Calculated properties

| Crystal | Space group | Case | measured | Theory | Result |
|---|---|---|---|---|---|
| GaSiBr₃ | P2₁/m | gap: HSE06, wavelength: 589, thickness: 500 | - | an independent-particle absorption spectrum (r²SCAN+rVV10, shifted to HSE06's gap) | theoretical energy of the absorption threshold above the fundamental gap 0.61 eV; spread in the absorption edge across light polarizations 0.89 eV; optical absorption coefficient α at 589 nm 0.43 per μm; theoretical maximum solar cell efficiency for a film 500 nm thick 10.4 %; optical constant n at 589 nm 2.27; Δn(589 nm) 0.104 |
| PdAg₂Cl₆ | P-31m | gap: own, wavelength: 1100, thickness: 500 | - | r2SCAN meta-GGA | theoretical energy of the absorption threshold above the fundamental gap 0.32 eV; theoretical Kane energy at the minimum direct band gap 0.26 eV; spread in the absorption edge across light polarizations 0.06 eV; optical absorption coefficient α at 1100 nm 38.89 per μm; theoretical maximum solar cell efficiency for a film 500 nm thick 7.8 %; optical constant n at 1100 nm 5.04 |
| Ca5Fe3O8 | F222 | gap: HSE06, wavelength: 589, thickness: 500 | - | an independent-particle absorption spectrum (r²SCAN+U, shifted to HSE06's gap) | theoretical energy of the absorption threshold above the fundamental gap 1.19 eV; spread in the absorption edge across light polarizations 0.05 eV; optical absorption coefficient α at 589 nm 0.00 per μm; theoretical maximum solar cell efficiency for a film 500 nm thick 0.3 %; optical constant n at 589 nm 2.01; Δn(589 nm) 0.015 |
| cristobalite-type BPO4 | I-4 | gap: HSE06, wavelength: 589, thickness: 500 | refractive index = 1.597 (high-cristobalite type, at 589 nm, mean index), size of the birefringence = 0.0056 (at 589 nm) | an independent-particle absorption spectrum (r²SCAN, shifted to HSE06's gap) | theoretical energy of the absorption threshold above the fundamental gap 0.97 eV; optical constant n at 589 nm 1.58; Δn(589 nm) 0.013 |
| LiSnTeI | P4/mmm | gap: HSE06, wavelength: 589, thickness: 500 | - | an independent-particle absorption spectrum (r²SCAN+rVV10, shifted to HSE06's gap) | theoretical energy of the absorption threshold above the fundamental gap 0.03 eV; spread in the absorption edge across light polarizations 0.37 eV; optical absorption coefficient α at 589 nm 77.69 per μm; theoretical maximum solar cell efficiency for a film 500 nm thick 12.2 %; Δn(589 nm) 1.662 |
| β-Ca₃N₂ | - | gap: G0W0, wavelength: 589, thickness: 500 | - | an independent-particle absorption spectrum (r²SCAN, shifted to G0W0's gap) | theoretical energy of the absorption threshold above the fundamental gap 0.10 eV; optical constant n at 589 nm 2.71; Δn(589 nm) 0.509 |
| Hg7Ga11Ge7P25 | P1 | gap: HSE06, wavelength: 827, thickness: 500 | - | an independent-particle absorption spectrum (r²SCAN, shifted to HSE06's gap) | theoretical energy of the absorption threshold above the fundamental gap 0.23 eV; optical constant n at 827 nm 3.61; Δn(827 nm) 0.125 |
| Ta₂SeI₆ | P-1 | gap: HSE06, wavelength: 589, thickness: 500 | - | an independent-particle absorption spectrum (r²SCAN+rVV10, shifted to HSE06's gap) | theoretical energy of the absorption threshold above the fundamental gap 0.16 eV; spread in the absorption edge across light polarizations 0.13 eV; optical absorption coefficient α at 589 nm 11.64 per μm; theoretical maximum solar cell efficiency for a film 500 nm thick 27.6 %; optical constant n at 589 nm 3.16; Δn(589 nm) 0.692 |